CaZnSiTe4 (space group I-4) by BLYP+U (remark: doubtful: it includes the strain energy of another functional's geometry) -> mixing energy relative to Ca2SiTe4 and Zn2SiTe4 in the I-42m structure 10.51 meV atom⁻¹